At the hybrid DFT (HSE06) level, an In monovacancy near the interface of Al$_{2}$O$_{3}$-capped, As-terminated In$_{0.5}$Ga$_{0.5}$As(001) (d = 8.4 Å from interface 2 into In$_{0.5}$Ga$_{0.5}$As, bottom As-terminated (001) face of In$_{0.5}$Ga$_{0.5}$As facing Al$_{2}$O$_{3}$, 4-fold As coordination) (remark: one site in one model; the defect moves or rebonds away from this site; not converged with the cell's size; this method missed its lab check) shows a transition level above valence band of amorphous Al2O3 (+1/-2) of 4.01 eV and a transition level below conduction band of amorphous Al2O3 (+1/-2) of 1.43 eV.
According to hybrid DFT (HSE06), Si-on-Al substitutional defect near the amorphous Al$_{2}$O$_{3}$/amorphous SiO$_{2}$ heterointerface (d = 4.9 Å from interface 2 into a-Al$_{2}$O$_{3}$, local coordination 5 × O) (remark: one site in one model; a metastable level; the glass itself may hold the carrier; involves a charge at which the stack's own anions bond to each other; this method missed its lab check) has a transition level above valence band of amorphous Al2O3 (+3/+2) of 0.43 eV, a transition level below conduction band of amorphous Al2O3 (+3/+2) of 5.01 eV, a transition level above valence band of amorphous SiO2 (+3/+2) of 0.92 eV and a transition level below conduction band of amorphous SiO2 (+3/+2) of 6.55 eV.